* thiospinel manganese thiochromite: PBE magnetization M 0.1 μB/atom [experiment: saturation moment per atom = 0.186 μB (spinel, low temperature, canted Mn sublattice)]
* GdYFe4 (R-3m, rhombohedral): r²SCAN mass density 7.79 g/cm^3, energy above the convex hull of competing phases 34 meV per atom, cohesive energy Ec 4.45 eV atom⁻¹, D(EF) 0.94 per eV per atom
* ordered Mg0.25Zn0.75Te (P-43m, cubic): r²SCAN high-frequency dielectric constant ε∞ (r2SCAN) 7.04
* Mg4Rh7P6 (Im-3m): r²SCAN formation energy -0.8 eV atom⁻¹
* Y2Se3 (diyttrium triselenide) (Pnma, orthorhombic), no spin: r²SCAN shear elastic modulus 37 GPa, elastic modulus (E) 95 GPa
* CrB-type YSi (Cmcm): r²SCAN mass density 4.47 g/cm^3, energy above the convex hull of competing phases -85 meV per atom, cohesive energy Ec 5.29 eV atom⁻¹, D(EF) 0.48 per eV per atom [experiment: density = 4.515 g/cm³ (X-ray)]
* Os3Ir2Be3B (Amm2): r²SCAN cell volume per atom 11 A^3/atom
* NbCo2Pt (P4/mmm): r2SCAN+rVV10 magnetization M 0.2 μB/atom
* K3CuC4 (P42/mcm, tetragonal): r²SCAN cell volume per atom 25 A^3/atom
* KGaH2 (Cmcm): r²SCAN mass density 2.56 g/cm^3, energy above the convex hull of competing phases -49 meV per atom, cohesive energy Ec 2.40 eV atom⁻¹
* Y7Au2Te2 (Imm2, orthorhombic): PBE formation energy -0.9 eV atom⁻¹
* Li2PdF5 (C2/c, monoclinic): r²SCAN maximum local magnetic moment 0.60 μB, μ_0M_s 0.00 T, min(E_non-FM) − EFM -23 meV per magnetic atom
* LiPt (Fd-3m, cubic): r²SCAN formation energy -0.4 eV atom⁻¹
* RbPdAuCl4 (P2/c, monoclinic): r²SCAN mass density 4.12 g/cm^3, energy above the convex hull of competing phases 63 meV per atom, cohesive energy Ec 2.92 eV atom⁻¹
* KAgCrF6 (P2/m, monoclinic): r2SCAN+U formation energy -2.5 eV atom⁻¹
* GeSb4Te4 (P-3m1, trigonal): r2SCAN+rVV10 mass density 6.40 g/cm^3, energy above the convex hull of competing phases 23 meV per atom, cohesive energy Ec 2.88 eV atom⁻¹, D(EF) 0.03 per eV per atom [experiment: GeSb4Te4 (trigonal): density = 6.507 g/cm³ (calculated from X-ray cell)]